Computed values

According to PBEsol, substitutional P on an Mo site at the coincidence interface between tetragonal MoSi2(110) and TiN(001) (Γ = 1/1.06 atoms/nm², 6:12 interface supercell, twisted by 1.7°, TiN lattice strained 2.7% and -3.8%) (remark: not checked against measurements; an idealized interface, with no sites tried inside the TiN; the solute relaxes over 1 Å off that site) has a segregation energy at the most stable site, relative to a substitutional site in bulk MoSi2 (negative = favorable segregation) of -3.64 eV.